Computed values

## BaMg5Ge2 (space group Immm, #71)
DFT (r2SCAN) results
nearest neighbours (Mg–Ge): 2.74 Å
nearest neighbours (Ba–Ge): 3.49 Å

## YPd4Sn (space group C2/m)
DFT (r2SCAN) results
nearest neighbours (Pd–Sn): 2.79 Å
nearest neighbours (Y–Pd): 2.87 Å

## NiSeO2 (space group C2)
r2SCAN+U+rVV10 results
nearest neighbours (Se–O): 1.72 Å
nearest neighbours (Ni–O): 1.92 Å

## ZrW6Mo5 (space group Immm)
DFT (r2SCAN) results
nearest neighbours (W–Mo): 2.70 Å
nearest neighbours (Zr–W): 2.78 Å

## Zn4In (space group Cmcm, #63)
DFT (r2SCAN) results
nearest neighbours (Zn–Zn): 2.60 Å
nearest neighbours (Zn–In): 2.86 Å

## Rb4Pu3SnTe8 (space group R-3m, #166)
r2SCAN+rVV10 results
nearest neighbours (Pu–Te): 3.12 Å
nearest neighbours (Sn–Te): 3.19 Å
nearest neighbours (Rb–Te): 3.60 Å

## MnFeTe4 (space group C2/m, #12)
r2SCAN+rVV10 results
nearest neighbours (Fe–Te): 2.65 Å
nearest neighbours (Mn–Te): 2.70 Å

## SmFeGe2O7 (space group P21/c)
r2SCAN+U results
nearest neighbours (Ge–O): 1.71 Å
nearest neighbours (Fe–O): 1.91 Å
nearest neighbours (Sm–O): 2.33 Å

## Sr2Zn5Ge3 (space group Ibam, #72)
DFT (r2SCAN) results
nearest neighbours (Zn–Ge): 2.53 Å
nearest neighbours (Sr–Ge): 3.27 Å

## CsTlHfCl6 (space group P-31c, #163)
r2SCAN+rVV10 results
nearest neighbours (Hf–Cl): 2.46 Å
nearest neighbours (Tl–Cl): 3.19 Å
nearest neighbours (Cs–Cl): 3.39 Å

## La6Cu2Al (space group Immm, #71)
DFT (r2SCAN) results
nearest neighbours (Cu–Cu): 2.53 Å
nearest neighbours (La–Cu): 2.93 Å
nearest neighbours (La–Al): 3.24 Å

## Li2TlBi (space group Fm-3m, #225)
DFT (r2SCAN) results
nearest neighbours (Li–Bi): 3.10 Å
nearest neighbours (Li–Tl): 3.10 Å

## InBi (space group P4/nmm, #129)
r2SCAN+rVV10 results
nearest neighbours (In–Bi): 3.08 Å

## Ba3Rh2Zn4 (space group C2/m, #12)
DFT (r2SCAN) results
nearest neighbours (Rh–Zn): 2.49 Å
nearest neighbours (Ba–Zn): 3.24 Å

## Hf2Ta2AlC3 (space group P6_3/mmc, #194)
DFT (r2SCAN) results
nearest neighbours (Ta–C): 2.18 Å
nearest neighbours (Hf–C): 2.27 Å
nearest neighbours (Ta–Al): 2.85 Å

## InGa2SnS6 (space group C2/c, #15)
DFT (r2SCAN) results
nearest neighbours (Ga–S): 2.26 Å
nearest neighbours (In–S): 2.58 Å
nearest neighbours (Sn–S): 2.61 Å